With DFT-PBEsol, we obtain for the (100) ordered LaP0.8Sb0.2 surface (#12) (6.2 Å film) a density of states within about 0.2 eV of the Fermi level of 0.651 states/eV per atom.
Calculations on the (010) Y2IrGe surface (#11) (8.2 Å film) with optPBE-vdW yield a density of states within about 0.2 eV of the Fermi level of 0.821 states/eV per atom.
With DFT-PBEsol, we obtain for the (110) ZrIrNiAl surface (#216) (8.8 Å film) a density of states within about 0.2 eV of the Fermi level of 0.653 states/eV per atom.
With PBEsol+D3, we obtain for BaCa2Mg (#123) a density of states within about 0.2 eV of the Fermi level of 1.342 states/eV per atom and a mean Fermi velocity of 2.594 10⁵ m/s.
With MS-B86bl, we obtain for the (010) Ti5MoC6 surface (#12) (13.7 Å film) a density of states within about 0.2 eV of the Fermi level of 0.326 states/eV per atom.
Calculations on the (11-20) Co3NiCu2 surface (#187) (4.9 Å film) with DFT-r2SCAN yield a density of states within about 0.2 eV of the Fermi level of 0.728 states/eV per atom, a spin polarisation near the Fermi level of -58.57 % and a largest spin moment on one atom of 2.101 μB.
Calculations on a (100)-cut slab of SrAu2Al2 (about 9 Å thick (on the ordered crystal's own axes), with Ge for the outermost Al) with DFT-HSE06 (remark: doubtful) yield a density of states within about 0.2 eV of the Fermi level of 0.406 states/eV per atom.
Calculations on the (100) surface of WPt4Cu3 (I4/mmm) (5.8 Å film) with DFT-r2SCAN yield a density of states within about 0.2 eV of the Fermi level of 0.711 states/eV per atom.
Calculations on the (110) BaAu2 surface (#141) (4.7 Å film) with DFT-r2SCAN (remark: doubtful: the k-mesh, or the interpolation on it, may be too coarse) yield a density of states within about 0.2 eV of the Fermi level of 0.223 states/eV per atom.
Calculations on LaN2 (#225) with DFT-HSE06 yield a density of states within about 0.2 eV of the Fermi level of 1.090 states/eV per atom and a mean Fermi velocity of 3.934 10⁵ m/s.
With DFT-PBEsol, we obtain for the (001) SrMg6La5 surface (#71) (8.4 Å film) (remark: doubtful) a density of states within about 0.2 eV of the Fermi level of 1.356 states/eV per atom.
Calculations on the (10-10) Ti2Cu3Al surface (#194) (4.3 Å film) with DFT-HSE06 yield a density of states within about 0.2 eV of the Fermi level of 0.313 states/eV per atom, a spin polarisation near the Fermi level of 14.34 % and a largest spin moment on one atom of 1.342 μB.
With MS1, we obtain for the (100) surface of SrRuP (P4/nmm) (10.0 Å film) a density of states within about 0.2 eV of the Fermi level of 0.701 states/eV per atom.
With DFT-HSE06, we obtain for ScZrN2 (#123) a density of states within about 0.2 eV of the Fermi level of 0.180 states/eV per atom and a mean Fermi velocity of 10.44 10⁵ m/s.
Calculations on the (110) TiNb surface (#129) (9.2 Å film) with DFT-r2SCAN yield a density of states within about 0.2 eV of the Fermi level of 1.559 states/eV per atom.
With HLE17, we obtain for the (11-20) SrPdGa2 surface (#166) (10.8 Å film) a density of states within about 0.2 eV of the Fermi level of 0.774 states/eV per atom.